First-principles data

hexagonal ZrBe2 (space group P6/mmm); r²SCAN; net magnetic moment 0.00 μB/atom
orthorhombic MgPtAu (space group Cmmm); r²SCAN; net magnetic moment 0.00 μB/atom
monoclinic KSrBi2O6 (space group P21/m); r²SCAN; net magnetic moment 0.00 μB/atom
tetragonal ThOs2Si2 (space group I4/mmm); GGA-PBEsol; net magnetic moment 0.00 μB/atom